DFT results

Formula & Space group & Method & Average Bader volume of Sr [Å³] & Average Bader volume of Pt [Å³] & Average Bader volume of Si [Å³] \\
\hline
monoclinic Sr$_{2}$PtSi$_{2}$ & #12 & DFT (r2SCAN) & 20.2 & 29.4 & 26.1 \\